Computed values

compound, space group, functional, remark, E_form [eV atom⁻¹], observed
orthorhombic Sc₅As₃Se₃, Pmm2, PBEsol, -, -1.05, -
orthorhombic Ir₂NbYSb₂, Pmn2₁, revTPSS, doubtful: it includes the strain energy of another functional's geometry, -0.72, -
monoclinic Sn₃VSSe₇, Cm, r2SCAN+D3(BJ), doubtful: it includes the strain energy of another functional's geometry, -0.48, -
monoclinic Sc₁₀Sb₃As₅Se₂, Pm, LDA, doubtful: it includes the strain energy of another functional's geometry, -1.40, -
tetragonal CoCuLaP₂, I-4m2, MACE-MPA-0 (machine-learned potential), doubtful: it relaxed to a cell whose proportions differ from the given one's by over 8%, -0.83, -
CdSnBi2, I-42d, BEEF-vdW, doubtful: it includes the strain energy of another functional's geometry, 0.09, -
tetragonal Cu₂Pt₂Y, I4/mmm, r2SCAN, -, -0.64, -
Ag2FeSnSe4, Pmn21, PBEsol, not the ground state, -0.15, "Ag2FeSnSe4 (phase not stated): formation enthalpy = -251.8 kJ/mol (298 K, EMF of galvanic cells)"
tetragonal Ti₂CoSi₂, P4/mbm, LDA, doubtful: it includes the strain energy of another functional's geometry, -0.84, -
monoclinic ZrWMo₂S₆Te₂, Cm, rVV10, -, -0.82, -
monoclinic TaAlO₄, P2/c, WC, doubtful: it includes the strain energy of another functional's geometry, -2.97, -
orthorhombic Au₄Cs₄I₃Br₉, Amm2, PET-MAD-S 1.6 (machine-learned potential), -, -1.12, -
cubic Al₄P₃N, Pm-3m, HSE06, doubtful: it includes the strain energy of another functional's geometry, -0.21, -
monoclinic Ag₄CuNiIr, Cm, HSE06, -, 0.33, -
hexagonal SnO₂, P6₂22, PBEsol, -, -1.29, "SnO2 (tetragonal, P42/mnm): formation enthalpy = -577.6 kJ/mol (298.15 K)"
monoclinic NiIr₂Ge₄, C2/m, HSE06, doubtful: it includes the strain energy of another functional's geometry, -0.32, -
monoclinic InZn₂Y₈, C2/m, BEEF-vdW, doubtful: it includes the strain energy of another functional's geometry, -0.21, -
tetragonal ZrTi₃O₈, I-42m, PBEsol, -, -3.18, -
tetragonal In₆Y, P4/nbm, LDA, doubtful: it includes the strain energy of another functional's geometry, -0.18, -
monoclinic Ti₃SiGe₅, C2, PBEsol, -, -0.53, -
orthorhombic MoNb₃Hf₂N₆, Amm2, HSE06, doubtful: it includes the strain energy of another functional's geometry, -1.20, -
monoclinic Hf₄ZnMg₃N₈, C2, HSE06, -, -1.32, -
tetragonal RuWTa₄, P4/mmm, r2SCAN, -, -0.25, -
trigonal Al₂YbGe₂, P-3m1, r2SCAN, doubtful, -0.50, -
monoclinic InAl₂YN₄, P2/m, WC, -, -1.15, -
orthorhombic GaTiZr₂C, Cmcm, PBEsol, -, -0.70, -
orthorhombic InAl₃O₄, Amm2, HSE06, -, -2.22, -
Cs2GeBr5I, I4mm, AM05, doubtful: it includes the strain energy of another functional's geometry, -1.33, -
hexagonal AlTi₄SiC₂, P-6m2, PBEsol, -, -0.83, -
Sr6As2PAt3, C2/m, r2SCAN, -, -1.70, -
tetragonal SnS₂, I-42d, r2SCAN, -, -0.42, "SnS2 (CdI2 type, P-3m1): formation enthalpy = -148 kJ/mol"
tetragonal In₂MgPo₄, I-42m, r2SCAN, -, -0.45, -